Calculated properties

An In atom (with a share of the trapped electrons; neighbours O at 2.07, 2.18, 2.27 and 2.44 Å; nearest metal Ga at 2.59 Å; 2.16 Å from the defect) at an O vacancy holding one H (charge -1; as H on metal; the missing O was bonded to 1 In, 1 Ga and 2 Zn; nearest metals Zn at 1.9 Å, Zn at 2.0 Å, Ga at 2.0 Å, In at 2.2 Å and Zn at 2.8 Å) in a-InGaZnO (In:Ga:Zn = 1:3:6) was studied in r2SCAN (remark: such values missed their lab check, which had only other elements; a learned potential made the glass; it may ionize in a larger cell; metals trap two of the electrons, and in HSE06 such forms are almost never as stable as charge +1; the sign means little, as η is near 1), where its quadrupole coupling C_Q of ¹¹⁵In equals 366 MHz and its field-gradient asymmetry η equals 0.86.
Within rev-vdW-DF2, the reaction Ir(C2H4)2(Cp)* → Ir(cyclo[CCHCHCHCH])(C2H4)2* + H* on Ir(211) (remark: this method missed its lab check; an adsorbate's ring lies on the surface, and has nearly left its metal; the barrier may be far too high, as the path may not begin at the reactant's lowest pose; it probably has a faster way to split) is found to have an activation barrier from the adsorbed reactant of 1.10 eV.
the product complex of the gas-phase silylation Ni(tmeda)Cl2 + SiH4 → Ni(tmeda)(SiH3)Cl + HCl (triplet; tmeda: tetramethylethylenediamine) was studied in ωB97X-D3(BJ), where its Ni-Cl distance (bond that the reaction breaks) equals 3.63 Å, its Ni-Cl Mayer bond order (bond that the reaction breaks) equals 0.06, its H-Si distance (bond that the reaction breaks) equals 4.22 Å, its H-Si Mayer bond order (bond that the reaction breaks) equals 0.00, its Ni-Si distance (bond that the reaction forms) equals 2.35 Å and its Ni-Si Mayer bond order (bond that the reaction forms) equals 0.93.
Within rev-vdW-DF2, SiCl on Co/Si-terminated CoSi(100) in the presence of preadsorbed silicon (13.7 × 10¹⁴ atoms/cm²) (slab cell with a surface area of 1.17 nm²) (remark: the surface itself rearranges) is found to have a shortest bond from adsorbate Si to surface Si of 2.35 Å and a Si-Cl bond length within the adsorbate of 2.09 Å.
Within rev-vdW-DF2, a HfSSe (S-Hf-Se from the bottom) on ZrS<sub>2</sub> bilayer with the top layer displaced halfway from the AbC AbC toward the AbC BcA stacking (site order bottom to top, uppercase = anion, coherently strained layers) (remark: not checked against measurements) is found to have an electrostatic potential step (vacuum above minus below) of 15.6 mV.
Within r²SCAN+rVV10, a freestanding Hf<sub>0.5</sub>Zr<sub>0.5</sub>O<sub>2</sub> membrane with (100) faces and 3 cation layers, derived from the polar oIII polymorph (Pca2_1) (P<sub>s</sub> along c, interleaved Hf and Zr atomic layers, nothing adsorbed) (remark: the same calculation in HSE06 missed its lab check; it may have no barrier to the lower form; only metastable; the k-mesh can miss a band edge) is found to have an ionisation energy (from the bulk band edge, polarization's positive face) of 7.68 eV and an ionisation energy (from the bulk band edge, polarization's negative face) of 7.81 eV.
The recoil ejection of SiF2 from the surface of Si<sub>0.5</sub>Ge<sub>0.5</sub>(100)-2×1:H (one per dimer atom) after H→F exchange at 4.9 per nm² (single trajectory, recoil energy 5.502 eV, whole SiF<sub>2</sub> group kicked along the outward surface normal, 2 Si–Si bonds to the surface, group's Si atom 3.01 Å below the topmost atom, 1.22 nm² cell, 0 K) was studied in r²SCAN molecular dynamics, where its greatest force pulling the SiF2 back equals 3.50 eV/Å, its rise of the SiF2 at the greatest force equals 0.98 Å, its angle of its flight from the normal (as the SiF2 comes clear) equals 12 degrees, its kinetic energy of its lateral motion (as the SiF2 comes clear) equals 0.01 eV, its kinetic energy of its rotation and vibration (as the SiF2 comes clear) equals 0.21 eV and its kinetic energy of the slab (as the SiF2 comes clear) equals 0.97 eV.
Within ωB97M-V/C-PCM//B3LYP-D4, H<sub>3</sub>O⁺-mediated hydrolytic cleavage of the Si–Si bond in the silicon model cluster SiH<sub>2</sub>F-SiH<sub>3</sub> in aqueous acid (associative attack at 1 molar etchant, with 3 more water molecules included explicitly) (remark: this method missed its lab check; probably too high, as the hydronium must stay beside the bond) is found to have a Gibbs energy of the reactant complex relative to the separated reactants (25 °C) of 42.8 kJ/mol, a Gibbs energy of the intermediate relative to the separated reactants (adduct, 25 °C) of 60.6 kJ/mol, a Gibbs energy of the second transition state relative to the separated reactants (Si-Si breaks and 2 H transfers, 25 °C) of 176.9 kJ/mol and a Gibbs energy of the product complex relative to the separated reactants (25 °C) of -56.6 kJ/mol.
gaseous Zr(SiMe3)(OMe)3 (name: trimethoxo(trimethylsilyl)zirconium) was studied in ωB97M-V//ωB97X-D3(BJ), where its change in the cation's energy on relaxing from the neutral's geometry equals -0.68 eV.
Within transition-state theory with Eckart tunneling on r²SCAN-D4//ωB97X-D3(BJ), the gas-phase formation of WO<sub>2</sub>(CH<sub>3</sub>S)Cl and HCl from WO<sub>2</sub>Cl<sub>2</sub> and CH<sub>3</sub>SH by protonolysis (remark: the same calculation in ωB97M-V missed its lab check on rates) is found to have a log10 of the rate constant in cm³ molecule⁻¹ s⁻¹ (100 °C, high-pressure limit) of -20.4, a log10 of the rate constant in cm³ molecule⁻¹ s⁻¹ (200 °C, high-pressure limit) of -19.2, a log10 of the rate constant in cm³ molecule⁻¹ s⁻¹ (300 °C, high-pressure limit) of -18.3 and a log10 of the rate constant in cm³ molecule⁻¹ s⁻¹ (400 °C, high-pressure limit) of -17.7.
C_Al defect near the interface between amorphous Al<sub>2</sub>O<sub>3</sub> and the amorphous InGaZnO<sub>4</sub> beneath it (4-coordinated site (all O) in amorphous Al<sub>2</sub>O<sub>3</sub>, 0.1 Å away from interface 2) was studied in HSE06 (remark: one site in one model; shallow levels aren't counted; includes a wider rearrangement of the stack), where its stable charge across the gap of amorphous InGaZnO4 equals 1 e.
an Ta atom dissolved interstitially in amorphous Ru<sub>80</sub>P<sub>20</sub> (initially placed in the largest voids and relaxed, averaged over sites) was studied in r2SCAN (remark: a learned potential made the glass), where its Bader charge of Ta (at the easiest hop's saddle) equals 1.46 e, its Bader volume of Ta (at the easiest hop's saddle) equals 12.4 Å³, its magnetic moment of Ta (at the easiest hop's saddle) equals 0 μB and its distance from Ta to its nearest atom (at the easiest hop's saddle) equals 2.51 Å.
GeCl<sub>4</sub> on H-terminated Si(111), all top-layer Si dangling bonds capped by H (coverage 0.87 × 10¹⁴ cm⁻², molecular state) was studied in rev-vdW-DF2//r²SCAN+rVV10 (remark: not checked against measurements), where its adsorption energy (negative if bound) equals -0.29 eV.
Within HSE06, Ca on Al's site next to interstitial Cu in α-Al2O3 [R-3c] (charge +1, spin 1/2, about C1 symmetry, nucleus: Ca with 6 O at 2.06 to 2.31 Å, part of the defect, 3.86 Å from the atom with the most spin) (remark: the isotropic part lacks core polarization) is found to have an isotropic ⁴³Ca hyperfine coupling a of -0.90 MHz and an axial ⁴³Ca hyperfine coupling b (A∥ = a + 2b) of -0.34 MHz.
the reaction Ni(tmeda)Cl2* + Al(N(CH3)2)2* → Ni(tmeda)Cl* + Al(N(CH3)2)2Cl* on Al-terminated NiAl(100) (tmeda: tetramethylethylenediamine) was studied in r²SCAN+rVV10//rev-vdW-DF2 (remark: this method puts whole depositions too far uphill), where its reaction energy (each species adsorbed separately) equals -0.44 eV.
Within optB86b-vdW on r²SCAN geometries, Al incorporated on the Ni sublattice in orthorhombic Ni<sub>2</sub>Si (dinickel silicide) [Pnma] (lowest-energy inequivalent site) (remark: not checked against measurements) is found to have a solution energy (against bulk Al and bulk Ni) of 0.85 eV.
Within HISS, Mg on Si's site next to a vacancy of O in alpha-quartz SiO2 [P3221] (net spin 0 μB at charge 0 and 1 μB at charge -1, in a metastable form at charge -1) (remark: such values missed their lab check) is found to have a relaxation energy (charge 0, from the geometry of charge -1) of 3.12 eV.
Within HSE06, a regular As-As bond with added O near the interface of Al2O3 on As-terminated GaAs(001) (1.0 Å into the GaAs from interface 1, the upper As-terminated (001) face of GaAs against Al2O3) (remark: one site in one model; shallow levels aren't counted; the passivant doesn't stay bonded at the defect; the defect moves or rebonds away from this site; includes a wider rearrangement of the stack) is found to have a stable charge with the Fermi level at the VBM of GaAs of 0.00 e and a stable charge with the Fermi level at the CBM of GaAs of -2 e.
Within HISS, a-In-W-O (In:W = 5:1) containing an H_i defect (sample #4, 165 atoms) (remark: a learned potential made the glass; not checked against measurements) is found to have a transition level below conduction band (+1/-1, between each charge's most stable site, counting only the hydride at -1) of -0.48 eV and a transition level below conduction band (+1/-1, between each charge's most stable site) of -0.05 eV.
A Be–B defect pair (Be<sub>i</sub>–B<sub>Ga</sub>) in wurtzite gallium nitride (charge +2, Cs symmetry, atom: the defect's Be, with 4 N, 1 B and 3 Ga as neighbours) was studied in r2SCAN, where its single-atom (Einstein) wavenumber (stiffest axis, with all other atoms held) equals 736 cm-1, its single-atom (Einstein) wavenumber (middle axis, with all other atoms held) equals 662 cm-1 and its single-atom (Einstein) wavenumber (softest axis, with all other atoms held) equals 428 cm-1.
Within harmonic transition-state theory on RPBE//rev-vdW-DF2, RuCl2(CO)3(a) → RuCl2(CO)2(a) + CO(a) on chlorine-precovered ruthenium (0001) at 3.9 Cl nm⁻² (slab area 1.02 × 10⁻¹⁴ cm² per cell) (remark: the layer rearranges into a higher form than its reference, and a lower one may exist; the saddle has no imaginary mode on a rigid slab; may be too fast, as any rise to the separated fragments isn't counted) is found to have a log10 of the forward rate constant in s⁻¹ (200 °C) of 8.7, a log10 of the forward rate constant in s⁻¹ (300 °C) of 9.2 and a log10 of the forward rate constant in s⁻¹ (400 °C) of 9.6.
Within r2SCAN, an O vacancy with added 2 H near the interface of Al2O3 on GaN(0001) (4.8 Å into the amorphous Al2O3 from interface 1, the Ga face, (0001), of GaN against Al2O3) (remark: one site in one model; this method missed its lab check) is found to have a O-H bond length (charge state +2) of 0.973 Å, a harmonic O-H stretch wavenumber (charge state +2) of 3444 cm-1, an anharmonic O-H stretch wavenumber (charge state +2) of 3142 cm-1, a harmonic O-D stretch wavenumber (charge state +2) of 2507 cm-1 and an anharmonic O-D stretch wavenumber (charge state +2) of 2348 cm-1.
A surface Zr atom (bonded to 8 O; 1.9 Å below the adsorbate-free surface's top heavy atom) beside intact adsorbed Si(OEt)4 on hydroxylated monoclinic ZrO2(-111), with 4.5 bridging OH per nm² (coverage 0.75 per nm²) was studied in r²SCAN on r²SCAN+rVV10 geometries (remark: a bond of the surface opens), where its Bader charge of Zr (ground state) equals 2.67 e and its Bader charge of Zr (with the core hole, counting its charge) equals 2.71 e.
Within TASK, N_O + H near the interface of amorphous HfO<sub>2</sub> on amorphous InGaZn<sub>4</sub>O<sub>7</sub> (a-InGaZn<sub>4</sub>O<sub>7</sub> side of interface 1, d = 6.7 Å) (remark: one site in one model; a metastable level in HSE06; the glass itself may hold the carrier; the passivant doesn't stay bonded at the defect; includes a wider rearrangement of the stack; an unsure charge correction; its depth differs with its charge; the same calculation in HSE06 missed its lab check) is found to have a transition level above valence band of amorphous InGaZn4O7 (+6/+5) of 1.39 eV and a transition level above valence band of amorphous InGaZn4O7 (+5/+4) of 1.61 eV.
Within r2SCAN, an O atom (bonded to 3 Ga at 1.89 to 2.14 Å) in Ga<sub>2</sub>O<sub>3</sub> (amorphous) (pristine structure from quench run 5) (remark: such values missed their lab check; a learned potential made the glass) is found to have a quadrupole coupling C_Q of ¹⁷O of 4.86 MHz and a field-gradient asymmetry η of 0.85.
Within HSE06 on r²SCAN geometries, an extra Cr atom in hydrogenated amorphous silicon nitride (SiN:H) with 20% H (Fermi level at mid-gap) (remark: not checked against measurements; the glass is a bond-switching model; no lower charge was tried; the guest binds to a flaw of the glass in some cells) is found to have a most stable charge state of 0.00 e.
A Zn atom (bonded to 4 O at 1.93 to 2.00 Å) in amorphous gallium zinc oxide with an atomic Ga:Zn ratio of 1:5 (pristine structure from quench run 4) was studied in HSE06 on r²SCAN geometries (remark: such values missed their lab check; a learned potential made the glass), where its quadrupole coupling C_Q of ⁶⁷Zn equals -16.8 MHz.
A Ge atom (bonded to 1 O at 1.86 Å, 1 F at 2.02 Å and 3 Ge at 2.49 to 2.69 Å; bonded to the added F; 0.2 Å into the Ge from the interface) at a Ge dangling bond (backed by three Ge) with added F (charge 0; 0.1 Å into the amorphous Al2O3 from the interface) in a stack of Al<sub>2</sub>O<sub>3</sub>-on-germanium system with (001) substrate orientation was studied in HSE06 ΔSCF (remark: atoms' shifts narrowly missed their lab check; one small model of the interface; includes a wider rearrangement of the stack), where its core-level Ge 2p binding-energy shift (relative to the same atom without the defect) equals 1.21 eV.
Rh incorporated on the Ti sublattice in tetragonal barium titanate [P4mm] was studied in HSE06 (remark: the perfect host is probably unstable at 0 K; less sure for a partly filled d or f shell; the host's gap is unsure), where its transition level above valence band (+2/+1) equals 0.47 eV.
An N atom (in C8H19N2Ta; bonded to 2 C and Ta) of the adsorbed product of the step O-H* + O-Ta(NtBu)(NEt2)2* → (O)2Ta(NtBu)(NEt2)* + HNEt2 (earlier: Ta(NtBu)(NEt2)3 binds at O-H and loses NEt2 as HNEt2) on amorphous InGaZnO4 with 6.9 OH per nm² (coverage 0.86 per nm²) was studied in r²SCAN on r²SCAN+rVV10 geometries (remark: one small patch, and a learned potential made the glass; the surface is metastable, as it has a lower form; the product may have lower forms), where its Bader charge of N (ground state) equals -1.26 e, its Bader charge of N (with the core hole, counting its charge) equals -1.17 e and its adsorbate's gain of Bader electrons with the core hole (which overstates the charge transfer) equals 0.20.
A Cl atom (bonded to Al; accepting 2 H bonds from N) of intact adsorbed AlMe2Cl on TiN(111), with a full layer of NH in the places of the next N (coverage 1.08 per nm²) was studied in r²SCAN ΔSCF on r²SCAN+rVV10 geometries (remark: not checked against measurements; an idealized termination; a bond of the surface opens), where its initial-state part of the Cl 2p3/2 shift (relative to Cl bonded to Al in gaseous AlMe2Cl, after adding the adsorbate-free surface's work function) equals -2.25 eV.
An O atom (bonded to 4 In at 2.14 to 2.29 Å) in In<sub>2</sub>O<sub>3</sub> (amorphous) (pristine structure from quench run 7) was studied in r2SCAN (remark: such values missed their lab check; a learned potential made the glass), where its quadrupole coupling C_Q of ¹⁷O equals 2.82 MHz and its field-gradient asymmetry η equals 0.41.